{"compound": "wurtzite ZnTe", "space_group": "P63mc", "system": "(11-20) surface, 10.7 Å film", "method": "AM05", "surface formation energy [J/m^2]": 0.27, "experiment": "ZnTe (F-43m): surface energy = 0.56 J/m² ((110) face, fracture energy, fracture experiments)"}
{"compound": "orthorhombic Zr2HfCN2(010) slab", "space_group": "No. 71", "system": "4.6 Å slab", "method": "DFT (PBE)", "average nearest-neighbour interatomic distance [angstrom]": 2.217, "z_max − z_min of the slab's atomic positions [angstrom]": 2.380, "shortest interatomic distance [angstrom]": 2.209}
{"compound": "tetragonal PdPtFe2", "space_group": "No. 139", "system": "neutral point defect V_{Pd}, 32 atoms per supercell, pure elements as reference", "method": "DFT (PBEsol)", "E_form [eV]": 2.25}
{"compound": "trigonal ordered Hf0.5Zr0.5SSe", "space_group": "No. 164", "system": "substitutional vanadium on the hafnium site, 1 in every 4 substituted", "method": "DFT-LDA", "remark": "doubtful: the moment doesn't fit the electron count, so bands are partly filled on this k-mesh", "total spin moment per cell [μ_B]": 1.273, "maximum spin magnetic moment on a single atom [μ_B]": 1.215}
{"compound": "Fe3Co2Ni", "space_group": "P4/mmm", "system": "under -3% of biaxial strain in the (001) plane", "method": "DFT (PBE)", "a-axis lattice constant [angstrom]": 2.780}
{"compound": "MgZn7O8", "space_group": "P3m1", "system": "neutral Zn vacancy (site 5 of 7), 48-atom cell, from the pure elements", "method": "MACE-MPA-0 (machine-learned potential)", "E_form [eV]": 4.43}
{"compound": "Sn4S7Se", "space_group": "Pm", "method": "PBE+D3", "calculated largest Eg near the Fermi energy [eV]": 0.793, "calculated E_LUMO − E_HOMO [eV]": 0.793}
{"compound": "zinc-blende InSb", "space_group": "F-43m", "system": "(110) surface, 4.6 Å film", "method": "r2SCAN+rVV10", "CBM depth below vacuum [eV]": 3.70, "experiment": "electron affinity = 4.59 eV (single crystal, (110) face, photoelectric threshold minus gap)"}